DFT results

amorphous Hf83Al17 oxynitride with 5% N by r²SCAN+rVV10 (remark: a learned potential made the glass) -> mean Born effective charge of aluminum 3.06 e, mean Born effective charge of hafnium 4.94 e, mean Born effective charge of nitrogen -2.97 e, mean Born effective charge of oxygen -2.45 e
amorphous Hf74Ge26 oxide by r²SCAN+rVV10 (remark: a learned potential made the glass) -> mean Born effective charge of germanium 3.74 e, mean Born effective charge of hafnium 4.95 e, mean Born effective charge of oxygen -2.32 e
melt-quenched amorphous Se-As-Sb-Te (29 at.% As, 22 at.% Sb and 19 at.% Te, balance Se) by r²SCAN+rVV10 (remark: a learned potential made the glass) -> mean Born effective charge of arsenic 0.63 e, mean Born effective charge of antimony 2.96 e, mean Born effective charge of selenium -2.01 e, mean Born effective charge of tellurium -1.36 e
melt-quenched amorphous tantalum zirconium yttrium scandium oxide (Ta0.36Zr0.28Y0.2Sc0.16O2) by r²SCAN+rVV10 (remark: a learned potential made the glass) -> mean Born effective charge of oxygen -2.49 e, mean Born effective charge of scandium 3.90 e, mean Born effective charge of tantalum 5.88 e, mean Born effective charge of yttrium 4.00 e, mean Born effective charge of zirconium 5.13 e
melt-quenched amorphous LaON (41.5 at.% La, 50.9 at.% O and 7.6 at.% N) by r²SCAN+rVV10 (remark: a learned potential made the glass) -> mean Born effective charge of lanthanum 3.99 e, mean Born effective charge of nitrogen -3.43 e, mean Born effective charge of oxygen -2.73 e
amorphous Si38Ge31Se31 by r²SCAN+rVV10 (remark: a learned potential made the glass) -> mean Born effective charge of germanium 0.64 e, mean Born effective charge of selenium -1.80 e, mean Born effective charge of silicon 0.96 e
amorphous Si73Zr20Ca7 oxynitride with 42% N by r²SCAN+rVV10 (remark: a learned potential made the glass) -> mean Born effective charge of calcium 2.55 e, mean Born effective charge of nitrogen -2.37 e, mean Born effective charge of oxygen -2.03 e, mean Born effective charge of silicon 3.27 e, mean Born effective charge of zirconium 4.51 e
amorphous Si62B28Ca10 oxynitride with 58% N by r²SCAN+rVV10 (remark: a learned potential made the glass) -> mean Born effective charge of boron 2.03 e, mean Born effective charge of calcium 2.43 e, mean Born effective charge of nitrogen -2.17 e, mean Born effective charge of oxygen -1.87 e, mean Born effective charge of silicon 3.19 e